Computed values

* Na2MgGeSe4 in I-4, No. 82, under 1 GPa: GGA-PBEsol (remark: doubtful: it relaxed to a cell whose proportions differ from the given one's by over 8%) frequency of the lowest Γ-point optical mode (negative values denote imaginary frequencies) 48.50 cm^-1